DFT results

GaV₄SiC₂ (P-6m2, hexagonal) by HSE06 → volume 11.3 Å³ per atom
BaCa3Pb8 (R32) by HSE06 → volume 37.2 Å³ per atom